DFT results

HSE06 with spin-orbit coupling gives antiperovskite SnSr3O an E_inv (HSE06, negative for inverted bands) of 0.02 eV and a HSE06 band gap including spin–orbit coupling of 0.00 eV.
r2SCAN predicts that Zr4Ni3AuPb4 (P-43m) has a theoretical density of 10.42 g/cm³, a decomposition energy (negative if stable) of 44 meV atom⁻¹, a cohesive energy Ec of 4.72 eV atom⁻¹ and an electronic DOS g(EF) of 0.28 per eV per atom.
r2SCAN+rVV10 gives NaSbB6O12 (P-3) a static εr of 4.0.
TASK gives SnB2O3F2 (P3) a calculated TASK lowest direct band gap minus fundamental band gap of 0.12 eV.
r2SCAN+rVV10 predicts that Ba2HfTe2Se2 (I4/mmm) has a volume per atom of 33.3 Å³/atom.
r2SCAN+rVV10 with independent particles and r2SCAN+rVV10's gap, where absorption reaches 1 per μm gives Rb4Au3Br (Im-3m) a photon energy at α = 1 × 10⁴ cm⁻¹ of 1.53 eV.
r2SCAN gives ZnCsI3 (P-1) a calculated bandgap of 3.77 eV.
r2SCAN gives NaTlB2H8 (R-3m) a ΔHf of -0.22 eV atom⁻¹.
r2SCAN+rVV10 predicts that TeBr2Cl2 (P2/c) has a calculated Kane energy at the minimum direct band gap of 1.83 eV.
r2SCAN predicts that BeYSi3 (I4mm) has a volume per atom of 16.3 Å³/atom.
HSE06 gives Y2SiO4Se (Pbcm) (remark: without LO-TO splitting) a highest optical phonon frequency at Γ of 984 cm⁻¹.
r2SCAN+rVV10 predicts that SiO2 (I-4m2) has a net magnetization of 0.00 μ_B/atom.
r2SCAN+rVV10 predicts that In13N3 (R3m) has a maximum plasma frequency over all directions of 6.63 eV and a plasma frequency spread Δωp (max − min) of 4.57 eV.
r2SCAN+rVV10 predicts that RbB2F7 (Cm) has a theoretical density of 2.63 g/cm³, a decomposition energy (negative if stable) of 22 meV atom⁻¹ and a cohesive energy Ec of 5.12 eV atom⁻¹.
r2SCAN predicts that AuNdAs2 (Pnma) (element: Au) has an average screening-induced shift of the gold 4f7/2 level of 0.20 eV.
HSE06 predicts that PtRb2ICl3 (Amm2) has a calculated direct band gap of 2.65 eV.
r2SCAN+rVV10 gives PNO4 (P21/c) a net magnetization of 0.00 μ_B/atom.
r2SCAN gives Be2LaSi2 (I4/mmm) a theoretical density of 4.40 g/cm³, a decomposition energy (negative if stable) of 77 meV atom⁻¹, a cohesive energy Ec of 4.54 eV atom⁻¹ and an electronic DOS g(EF) of 0.40 per eV per atom.
rev-vdW-DF2 gives AuTe2Br (Cmcm) a net magnetization of 0.00 μ_B/atom.
a learned potential, which relaxed it where DFT didn't predicts that RuHf3B4 (Pmmm) has a MLFF-relaxed volume of 11.67 Å³/atom, a formation energy ΔEf predicted by a machine-learned interatomic potential (MLIP) for its own relaxed structure of -0.963 eV atom⁻¹ and a MLIP E_hull (MLIP-relaxed structure) of 49 meV atom⁻¹.
r2SCAN with independent particles and G0W0's gap, where absorption reaches 1 per μm gives TiLa2O3S2 (Cm) (remark: by direct transitions alone, 0.15 eV above the indirect gap) a photon energy at α = 1 × 10⁴ cm⁻¹ of 3.82 eV.
a calculation of effective masses (r2SCAN on HSE06's structure, without spin-orbit coupling) gives Zn2SeS (P-4m2) a direction-averaged hole mass of 0.68 mₑ, an electron density-of-states effective mass of 0.16 mₑ, a lightest principal electron mass of 0.17 mₑ, an electron effective mass in the heaviest direction of 0.17 mₑ, an energy separation to the next conduction band at the CBM of 1.46 eV and a hole density-of-states effective mass of 1.56 mₑ.
r2SCAN+rVV10 predicts that CsBi2CuS4 (Cmc21) has a lowest optical phonon frequency at Γ of 23 cm⁻¹, a frequency of the highest optical mode at the Γ point (LO–TO splitting included) of 308 cm⁻¹ and a wavenumber of the lowest infrared-active vibration of 26 cm⁻¹.
r2SCAN gives NaLi2PS4 (Pna21) a calculated bandgap of 3.35 eV.